crystal, symmetry, case, theory, remark, result
InCa2SbO6, "C2/m, #12", -1.6% (100) biaxial strain, r2SCAN+D3(BJ)-ATM, -, direction-averaged optical dielectric constant 3.835; n∞ (orientational average) 1.958
Cu2RbSc3O6, "C2/m, #12", -, WC, doubtful: it includes the strain energy of another functional's geometry, E_form -2.49 eV/atom
AlAg2LaMg, "I-4m2, #119", -, PBEsol, -, atomic volume 22.0 A^3/atom
Al4As3Sb, "Pmm2, #25", under 1.5 GPa pressure, PBEsol, -, min. optical phonon freq. at Γ (imag. as negative) 62.12 cm⁻¹; orientation-averaged phonon thermal conductivity at 300 K 35.11 W/m-K; average lattice thermal conductivity of the isotopically pure crystal at 300 K 35.47 W/m-K
HfGeO4, Pmn21, -, PBEsol, without LO-TO splitting, maximum zone-center phonon frequency (no LO-TO splitting) 810 cm⁻¹
AgAuCs4As2, "C2/m, #12", -, r²SCAN, -, harmonic mean of the directional hole effective masses 1.147 m₀
Hf2S, "P63/mmc, #194", +0.75% (0001) biaxial strain, HSE06, -, D(E) averaged from about 0.2 eV below to about 0.2 eV above EF 0.310 states/eV per atom; strain energy per atom 1.718 meV/atom; avg. in-plane stress (+ = tension) 1.905 GPa
Zn2AgLi, "Fm-3m, #225", -, HISS, -, calculated Eg 0.00 eV
Ni5SiAs, "P4/mmm, #123", -1% axial strain in the [001] direction, r²SCAN, -, atomic volume 11.6 A^3/atom
TiV3In2C2, P3m1, -, PET-MAD-S 1.6 (machine-learned potential), -, atomic volume 13.7 A^3/atom
InAuAg2, "F-43m, #216", -, PBEsol, -, D(E) averaged from about 0.2 eV below to about 0.2 eV above EF 0.267 states/eV per atom; Drude plasma energy ħω_p averaged over directions 8.369 eV; direction-averaged ρλ 9.422 10⁻¹⁶ Ω m²
Sn4S5Te3, "P3m1, #156", -, HSE06+D3(BJ), -, calculated Eg 0.00 eV